At the DFT (r2SCAN) level, Ca10(CO3)(PO4)6 (P1) shows a hole effective mass at 3° from [01−1] of 50 m_e.

According to r2SCAN+U, Tl2W3MoO12 (C2/m) has a hole effective mass at 10° from [10−1] of 0.95 m_e, a hole effective mass at 25° from [101] of 2.0 m_e and an effective hole mass parallel to b of 2.2 m_e.

At the r2SCAN+rVV10 level, ThSnCl6 (P-31c) shows a hole effective mass in the ab plane of 1.0 m_e and a hole effective mass along c of 0.65 m_e.

According to r2SCAN+rVV10, K4P2S6 (P21/c) has a hole effective mass along c of 2.7 m_e, an effective hole mass parallel to b of 8.4 m_e and a hole eff. mass (a direction) of 26 m_e.

At the r2SCAN+U level, NiCoGeO4 (P4_122) shows a hole effective mass in the ab plane of 4.6 m_e and a hole effective mass along c of 1.6 m_e.

According to r2SCAN+U+rVV10, V3SCl7 (Cm) has a hole effective mass at 4 degrees from the crystallographic a direction of 4.1 m_e and an effective hole mass parallel to b of 9.6 m_e.

According to r2SCAN+rVV10, PdGeS3 (C2/m) has a m* of holes at 23° from the c-axis of 1.0 m_e, a hole eff. mass (23° from bc-plane normal) of 1.3 m_e and an effective hole mass parallel to b of 1.6 m_e.

At the r2SCAN+rVV10 level, Cs3YBi2S6 (C2/m) shows a hole effective mass at 5 degrees from the crystallographic a direction of 0.79 m_e, an effective hole mass parallel to b of 0.96 m_e and a m* of holes at 5° from the normal to (001) of 6.0 m_e.